Computed values

| compound | system | method | remark | result |
|---|---|---|---|---|
| an isolated pair of neutral Be and Ca atoms | lowest electronic state found, relative to the separate atoms | scalar-relativistic CCSD(T) | not checked against measurements | interatomic potential energy U(r) at r = 0.07 Å 10276.3 eV; interatomic potential energy U(r) at r = 0.1 Å 6097.2 eV; interatomic potential energy U(r) at r = 0.125 Å 4303.4 eV; interatomic potential energy U(r) at r = 0.15 Å 3200.5 eV; interatomic potential energy U(r) at r = 0.2 Å 1950.3 eV; interatomic potential energy U(r) at r = 0.25 Å 1269.1 eV |
| an isolated pair of neutral Y and Lu atoms | lowest electronic state found, relative to the separate atoms | scalar-relativistic ωB97M-V | not checked against measurements | interatomic potential energy U(r) at r = 0.35 Å 9372.7 eV; interatomic potential energy U(r) at r = 0.4 Å 6414.8 eV; interatomic potential energy U(r) at r = 0.45 Å 4522.4 eV; interatomic potential energy U(r) at r = 0.5 Å 3228.5 eV; interatomic potential energy U(r) at r = 0.6 Å 1681.7 eV; interatomic potential energy U(r) at r = 0.7 Å 947.1 eV |